AlP (F-43m) with a substitutional silicon concentration of 1.5×10²¹ cm⁻³ (6.25% of the phosphorus sublattice), periodically repeated neutral dopants, lattice constants fixed at the undoped r2SCAN values
functional: r²SCAN
remark: not checked against measurements
mean linear lattice strain if the cell were freed: 0.294 %
linear lattice strain per dopant density: 1.93 Å³
computed change in the band gap from the dopants' lattice strain alone: 0.016 eV

GaAlAs2 (P-4m2) with O on 6.25% of the As sites (1.4×10²¹ cm⁻³), ordered alloy, periodic array of neutral dopants, at the undoped r2SCAN lattice, site symmetry mm2
functional: r²SCAN
remark: not checked against measurements; another form is close in energy, and other methods may prefer it
mean linear lattice strain if the cell were freed: -0.477 %
lattice strain along c if the cell were freed: 0.804 %
lattice strain perpendicular to c if the cell were freed: -1.118 %
linear lattice strain per dopant density: -3.49 Å³
computed change in the band gap from the dopants' lattice strain alone: 0.010 eV